{"compound": "adsorbate-free GaAs(110)", "system": "reaction H2 → H* + H* (dissociative adsorption), A = 1.35 nm² per surface cell", "method": "r²SCAN+rVV10", "QTAIM (Bader) charge of the reacting Ga atom at the transition state [e]": 0.80, "QTAIM (Bader) charge of the reacting As atom at the transition state [e]": -0.55}